Computed values

When N replacing O (N_O) in palladium(II) sulfate in C2/c (site 8f at 0.17 0.06 0.79) is calculated with r²SCAN with HSE06 band edges, the transition level above valence band (+1/0) is 0.46 eV, the transition level below conduction band (+1/0) is 2.70 eV, the transition level above valence band (0/-1) is 2.15 eV and the transition level below conduction band (0/-1) is 1.00 eV.
We ran r2SCAN on a (001)-oriented surface of Sc4Pd3Cu in P4/mmm (Sc-terminated, with Pd, Sc, Pd, Sc and Pd beneath) and found that its work function is 3.7 eV.